First-principles data

Calculations on AlB5As6 (#38) with vdW-DF (remark: doubtful: it relaxed to a cell whose proportions differ from the given one's by over 8%) yield a calculated electronic band gap of 0.39 eV.
Calculations on TaNbCN (#156) with DFT-LDA yield a calculated electronic band gap of 0.00 eV.
With DFT-LDA, we obtain for In4Se3S (#156) a calculated electronic band gap of 0.22 eV.
Calculations on Hf3Pt (#194) with LDA (VWN) yield a calculated electronic band gap of 0.00 eV.
With HSEsol, we obtain for TiSiO4 (#216) a calculated electronic band gap of 5.84 eV.
With GGA-PBE, we obtain for SrAl2ZrO6 (R32) (at 12 GPa) a calculated electronic band gap of 3.61 eV.
With GGA-PBEsol, we obtain for Cs6ZnSnS6 (Cm) a calculated electronic band gap of 1.95 eV.
Calculations on GeSc2SeTe3 (#44) with GGA-PBE yield a calculated electronic band gap of 0.31 eV.
With PBE0@PBE, we obtain for Pb4Zn2SeTe5 (#6) (uniaxial [100] strain of +1%, laterally clamped) a calculated electronic band gap of 1.63 eV.
With GGA-PBE, we obtain for Cu2ZnSnS4 (#82) a calculated electronic band gap of 0.19 eV.
With revTPSS, we obtain for AlCu (#166) a calculated electronic band gap of 0.00 eV. Measurements on AlCu (C2/m) find a band gap of 0 eV (metallic, no gap).
Calculations on Pd2NiB3 (Cmcm) (+3% uniaxial strain along [010], other dimensions held) with r2SCAN meta-GGA yield a calculated electronic band gap of 0.00 eV.
Calculations on Hf2ZrSiO8 (#65) with HSEsol yield a calculated electronic band gap of 4.19 eV.
With PBE0, we obtain for In3Ga4AlAs8 (#6) (remark: doubtful: the step to a band edge, which was taken from another method's bands, may not hold here) a calculated electronic band gap of 1.08 eV.
Calculations on moissanite-6H (SiC) (starting from P63mc structure 2) with PBE0@PBE yield a calculated electronic band gap of 3.61 eV. When it is measured, the band gap is 3.03 eV (6H, 300 K).
Calculations on HfNb2N3 (#123) with r2SCAN meta-GGA yield a calculated electronic band gap of 0.00 eV.